{"formula": "aluminum diboride (AlB2)", "sg": "I4_1/amd", "xc": "DFT-r2SCAN", "total magnetic moment per atom [μB/atom]": 0.00}
{"formula": "La3ZrSb5", "sg": "P63/mcm", "xc": "r²SCAN+rVV10, from the Fermi surface", "directionally averaged Drude plasma energy [eV]": 3.04}